Computed values

According to GGA-PBEsol, Ga₇PAs₆ (R3m) (remark: without LO-TO splitting) has a highest-frequency Γ mode without LO–TO splitting of 359 cm⁻¹. At the GGA-PBEsol level, Na2Al2OSe3 (C2) shows a bulk elastic modulus of 34 GPa. At the PBEsol+D3(BJ) level, Mg₄S₂SeTe (Pm) shows an electron effective mass m* of 0.22 mₑ. According to GGA-PBEsol, Zn3SbI3 (Pm) has a m_h* (harmonic average over directions) of 0.226 mₑ, a shear modulus (VRH average) of 10.99 GPa, a modulus of elasticity (Hill average) of 27.86 GPa, an isotropic Poisson ratio (VRH) of 0.267 and a longitudinal sound speed in the polycrystalline material of 2.630 km s⁻¹. According to AM05, Sr2Cu2MgO2S2 (I4/mmm) (remark: doubtful) has a m_h* (harmonic average over directions) of 0.754 mₑ. At the TPSS level, hexagonal palladium monotelluride shows a density of states within about 0.2 eV of the Fermi energy of 0.519 states/eV per atom and a mean carrier speed at the Fermi energy of 5.791 10⁵ m/s. At the GGA-PBEsol level, Al₆P₄AsSb (P3m1) shows a bulk elastic modulus of 77 GPa. At the HSEsol level, YScB4 (Pmmm) (1 + 1 superlattice) shows a calculated band-gap energy of 0.00 eV. At the MACE-MPA-0 (machine-learned potential) level, Sc₂TiZn₆ (P6/mmm) shows a softest optical mode frequency at q = 0 (negative if unstable) of 91.74 cm⁻¹. According to r²SCAN+SOC, Ta₂NbW₃ (P4/mmm) has a density of states within about 0.4 eV of the Fermi energy of 0.738 states/eV per atom. At the GGA-PBEsol level, In₂Al₅P₃As₄ (R3m) shows a speed of sound (shear waves, polycrystal) of 3.105 km s⁻¹ and an elastic Debye temperature θ_D of 361.1 K. According to MEAM (force field), CsCl-type PdAl (under +1.12% shear between [110] and [001]) has an energy relative to the unstrained structure of 0.341 meV per atom and a τ_shear of 0.738 GPa. According to GGA-PBEsol, CsNaSe (P6̄m2) has a softest optical mode frequency at q = 0 (negative if unstable) of 51.90 cm⁻¹, a lattice thermal conductivity (κ_xx + κ_yy + κ_zz)/3 at room temperature of 0.777 W/mK, a phonon thermal conductivity perpendicular to the c-axis at room temperature of 0.834 W/mK, a lattice thermal conductivity in the c direction at room temperature of 0.665 W/mK, a directionally averaged lattice thermal conductivity at room temperature without isotope scattering of 0.781 W/mK and a ⟨ε_∞⟩ of 4.162. At the r²SCAN level, Au₂Ag (Immm) (remark: without LO-TO splitting) shows a highest-frequency Γ mode without LO–TO splitting of 133 cm⁻¹. According to HSE, HgO₂ (mercury peroxide) (Pa3̄) (remark: doubtful) has a calculated lowest direct bandgap of 0.883 eV. According to GGA-PBEsol, Ba₂CdF₆ (Immm) has a formation energy of -3.28 eV/atom.